compound & space group & method & result & experimental value \\
\hline
ScAgSe2 & R-3m & r2SCAN+rVV10 & calculated density 5.95 g/cc; atomization energy per atom 4.44 eV/atom & ScAgSe2 (orthorhombic, AgErSe2 type, P212121): density = 5.33 g/cm³ (X-ray density) \\
Ca4GeSbF & I4mm & r2SCAN & volume 25.5 Å^3/atom & - \\